First-principles data

r2SCAN run on Fe9Sn (P4/m, #83), (1 2 0)-oriented surface finished: WF = 3.92 eV
r2SCAN run on CuSi2 (Fm-3m, #225), (2 1 0)-oriented surface finished: WF = 4.60 eV
r2SCAN run on Hf2CN (R-3m), (10-14) surface finished: WF = 2.67 eV
r²SCAN+rVV10 run on YRu3B2 (P6/mmm, #191), (11-20)-oriented surface finished: WF = 4.04 eV
r2SCAN run on Sc5PS4 (I4/m, #87), (0 0 1)-oriented surface finished: WF = 2.81 eV
r2SCAN run on Ca2Sc4O7 (P-1), (01-1) surface finished: WF = 2.71 eV
r2SCAN run on AcPb3 (Pm-3m, #221), (1 1 1)-oriented surface finished: WF = 3.38 eV
r2SCAN run on Nb2CoB2 (P4/mbm, #127), (2 0 1)-oriented surface finished: WF = 4.48 eV
LDA run on cubic Laves phase TaCr2, (2 1 0)-oriented surface, without spin polarization finished: WF = 4.42 eV
r²SCAN+rVV10 run on PaOs3B (Pm-3m, #221), (2 2 1)-oriented surface finished: WF = 4.52 eV
PBEsol run on Sc4SiPS2 (I4/mmm, #139), (1 0 0)-oriented surface finished: WF = 3.89 eV
r2SCAN run on MgB2C (Amm2), (100) surface finished: WF = 3.12 eV
r2SCAN run on Mn2NiBe (P4/nmm, #129), (2 1 1)-oriented surface finished: WF = 3.98 eV
r2SCAN run on Mn2Co4InSn (R-3m, #166), (11-20)-oriented surface finished: WF = 4.54 eV
r2SCAN run on Y4Tc6RuRh (P-3m1), (10-10) surface finished: WF = 2.99 eV
r2SCAN run on Ag2PdPtS4 (Pbam), (100) surface finished: WF = 5.67 eV
r2SCAN run on YTcRu (Cmcm, #63), (1 1 2)-oriented surface finished: WF = 3.29 eV
r2SCAN run on Nd3MoCr2B12 (C2/m, #12), (1 1 1)-oriented surface finished: WF = 3.56 eV
r2SCAN run on LaOs3IrSb12 (R-3, #148), (13-41)-oriented surface finished: WF = 4.47 eV
r2SCAN run on Sc3InO2 (Pmmn), (001) surface finished: WF = 4.01 eV
r2SCAN run on CoZn (P4/mmm), (110) surface finished: WF = 4.36 eV
r2SCAN run on Ru4AlGe3 (P4/mmm, #123), (0 0 1)-oriented surface finished: WF = 4.60 eV
r2SCAN run on Fe7Ru2Si9 (P-3m1, #164), (01-16)-oriented surface, without spin polarization finished: WF = 4.95 eV
r2SCAN run on ScAu2Sn (Fm-3m, #225), (2 1 1)-oriented surface finished: WF = 4.12 eV